Simulation summary

1. beta-Si3N4 in P63/m, Re on Si's site, charge +2, spin 1/2, about Cs symmetry: DD-PBE0 on HSE06 geometries net unpaired spin on all nitrogen atoms combined 0.27 electrons, net unpaired spin on all rhenium atoms combined 0.66 electrons, net unpaired spin on all silicon atoms combined 0.07 electrons
2. monoclinic ZrO2 in P21/c, N on O's site next to Sr on Zr's site, charge +2, spin 1/2, on the O site with 3 Zr at a mean 2.09 Å, about C1 symmetry: DD-PBE0 on HSE06 geometries net unpaired spin on all nitrogen atoms combined 0.64 electrons, net unpaired spin on all oxygen atoms combined 0.35 electrons, net unpaired spin on all strontium atoms combined 0.00 electrons, net unpaired spin on all zirconium atoms combined 0.01 electrons